DFT results

According to DFT-r2SCAN, fluorine incorporated in place of oxygen in an amorphous Ga-Zn-O network (Ga-to-Zn ratio of 2 to 1) (at an O site originally bonded to Ga at 1.80 Å, Ga at 1.84 Å, Zn at 2.13 Å, Fermi level at the conduction band minimum, against ½F2 and ½O2) (remark: a learned potential made the glass; not checked against measurements; one site in one model; the ion has left its site, so it's more like an interstitial near a neutral vacancy) has a formation energy (charge -1) of 0.12 eV.

According to one-shot HSE06 on r²SCAN+rVV10 orbitals and geometries, a freestanding (100)-oriented tetragonal HfO2 (P42/nmc) thin film with a thickness of 8 cation layers (indexed on a 3.6 × 3.6 × 5.2 Å cell, at -1.5% biaxial strain, bare) (remark: not checked against measurements) has an energy of the equally strained crystal that it was cut from relative to the bulk monoclinic (P21/c) phase without strain of 173.7 meV per cation.

According to r²SCAN+rVV10, pseudomorphic 2 ML Ag/W(110) (remark: the added element's arrangement is assumed) has a work function of 4.3 eV.

At the r²SCAN+rVV10 level, Hf(NO3)4 adsorbed on a full inhibitor layer of acetylacetone (enol) (bound by Hacac → C5H7O2* + ½ H2; 2.5 per nm²) on clean (0001) surface of ruthenium (1.57 nm² cell) (remark: it binds more strongly between the inhibitors; the adsorbed precursor is ionized, so this holds only at about one per cell) shows a shortest distance from the molecule's O to an inhibitor's C of 2.91 Å, a height of the precursor's Hf above the undisturbed layer's top heavy atom of 0.3 Å and a net Bader charge of the adsorbed molecule of -0.44 e.

According to DFT-PBEsol, C interstitial solute at the Sigma 3 (112) symmetric tilt grain boundary with [1-10] tilt axis in CsCl-type NiAl (one solute atom per 0.80 nm²) (remark: not checked against measurements) has a Rice-Wang change in the work of separation per solute atom (negative if embrittling) (solute at its most stable site on either fracture surface) of -0.29 eV.

At the DFT-PBEsol level, SiC in P63mc (4H polytype, in biaxial tension in (0001), equal strains in the plane, free along its normal) shows a mean in-plane true stress (at 24% biaxial strain) of 46.5 GPa and a mean in-plane true stress (at 26% biaxial strain) of 45.4 GPa.

At the harmonic transition-state theory on RPBE//rev-vdW-DF2 level, the reaction AlH2* + CuCl* → AlH2Cl* + Cu* on Cu(111) (remark: the saddle is only one stage's, and another may be higher; a lower minimum lies just before the saddle; DFT didn't follow the whole path) shows a log10 of the forward rate constant in s⁻¹ (200 °C, per site at unit coverages) of 13.0, a log10 of the forward rate constant in s⁻¹ (300 °C, per site at unit coverages) of 13.1 and a log10 of the forward rate constant in s⁻¹ (400 °C, per site at unit coverages) of 13.1.

At the PBE0-D3(BJ)//ωB97X-D3(BJ) level, the gas-phase dissociative ionization e⁻ + BMe2(NEt2) → BMe(NEt2)⁺ + CH3 + 2 e⁻ (remark: not checked against measurements) shows a thermochemical threshold energy at 0 K of 9.68 eV.

At the r²SCAN on r²SCAN+rVV10 geometries level, a surface Ru atom (bonded to 6 Al and 4 Ru, and to C and Al of the adsorbate; 0.2 Å above the adsorbate-free surface's top heavy atom) beside intact adsorbed AlMe2Cl on bare RuAl(110) surface (coverage 1.00 per nm²) (remark: at best metastable, as a reacted form is lower) shows a Bader charge of Ru (ground state) of -1.86 e and a Bader charge of Ru (with the core hole, counting its charge) of -1.60 e.

At the rev-vdW-DF2 level, the band of the bend of H bonded to two Si (one mode per cell) at the reacting site after the step SiH2Cl* → SiH* + HCl(g) (at two bonded surface atoms (Si-SiH2Cl and Si-H)) on otherwise hydrogen-terminated Si(110) surface (1.3 nm² cell) (remark: not checked against measurements; the product may have lower forms) shows an infrared intensity (per cell, field normal to the surface) of 1.8 km/mol.

According to RPBE, the asymmetric 45.0° grain boundary (4 -4 1)/(-1 -14 10) (Σ99) in fluorite CoSi2 (remark: not checked against measurements) has a grain boundary energy of 1.13 J/m².

At the RPBE on rescaled r²SCAN geometries level, a freestanding 0.71-nm-thick (110)-oriented thin film of Al in Fm-3m (5 atomic layers, 300 K, current along [1-10]) (remark: not checked against measurements) shows a ballistic conductance per width of 12.4 G₀/nm, a ballistic conductance per cross-sectional area of 1.34 ×10¹⁵ S/m², a ratio to the bulk's ballistic conductance per area of 0.929 and a ratio to the bulk's conductivity (at the same constant relaxation time) of 0.903.

At the r²SCAN+rVV10 level, Si_Hf at the 180° domain wall on (010) in polar orthorhombic HfO2 (space group Pca2_1) (with the tetragonal pattern kept and the polar layers in register, at -1% biaxial strain across the polar axis, charge 0, defect at (0, 0, 0) of the non-polar parent's cell, one defect per 53 Å² of wall) shows a shortest bond of Si (at its best place at the wall) of 1.67 Å, a Bader charge of Si (at its best place at the wall) of 3.30 e, a shortest bond of Si (in its preferred domain) of 1.68 Å and a Bader charge of Si (in its preferred domain) of 3.28 e.

At the ωB97M-V/SMD//B3LYP-D4 level, the intermediate in the aqueous cleavage of the Si-O bond of Si(OH)3-OH by F⁻ with NH4⁺ (3 further explicit waters, etchant at 1 mol/L, its parts already together, associative path; at this point: adduct) shows a Si-O Wiberg bond order (bond to the leaving group) of 0.56, an intrinsic atomic orbital charge on the central Si of 1.91 e, an intrinsic atomic orbital charge on the leaving O of -0.91 e and a Si-F Wiberg bond order (new bond) of 0.46.

At the RPBE//rev-vdW-DF2 level, the H-transfer step from adsorbed CH3CH(CH2)NC(CH3)O to the Co(0001) surface, CH3CH(CH2)NC(CH3)O* → CH3CH(CH)NC(CH3)O* + H* (remark: not checked against measurements) shows a reaction energy (each species adsorbed separately) of -0.08 eV.

According to RPBE//rev-vdW-DF2, the F-transfer step from adsorbed AlF2 to the Ir(111) surface, AlF2* → AlF* + F* (remark: this method puts whole depositions too far uphill) has a reaction energy (each species adsorbed separately) of 1.07 eV.